Within HSE06 at r²SCAN's lattice, a defect pair of an O interstitial defect and a substitutional Pt atom in c-Si (charge +1, Cs symmetry, local vibrational mode: the highest of 2, an asymmetric Si-O-Si stretch) is found to have a harmonic vibrational frequency (64-site supercell, single k-point) of 1130 1/cm.